DFT results

trigonal Na3Ge5TaO14 in P321, #150 by r²SCAN -> shear modulus 38 GPa, Young's modulus 95 GPa
shandite-type Sn2Co3S2 by r²SCAN -> shear modulus 63 GPa, Young's modulus 160 GPa
orthorhombic CuPd2As6 in Pca21, #29 by r²SCAN -> shear modulus 53 GPa, Young's modulus 137 GPa
hexagonal AlLiSi2O3N2 in P63/mmc, #194 by r²SCAN -> shear modulus 98 GPa, Young's modulus 246 GPa
Ta2NiRh2Ir3 in P-4m2 by r²SCAN -> shear modulus 174 GPa, Young's modulus 439 GPa
trigonal NbCrInO7 in P-3, #147 by r2SCAN+rVV10 -> shear modulus 39 GPa, Young's modulus 97 GPa
tetragonal Au2Pt3Nb3 in P42/n, #86 by r²SCAN -> shear modulus 85 GPa, Young's modulus 227 GPa
orthorhombic Zr2In2CdS8 in Imm2, #44 by r2SCAN+rVV10 -> shear modulus 22 GPa, Young's modulus 59 GPa
tetragonal Y4CaN4 in I4/m, #87 by r²SCAN -> shear modulus 90 GPa, Young's modulus 216 GPa
rhombohedral Au7Ta6C4 in R3m, #160 by r²SCAN -> shear modulus 82 GPa, Young's modulus 216 GPa
orthorhombic PtK2Te2 in Immm, #71 by r²SCAN -> shear modulus 12 GPa, Young's modulus 30 GPa
hexagonal GaCu6Ge in P-6m2, #187 by r²SCAN -> shear modulus 52 GPa, Young's modulus 140 GPa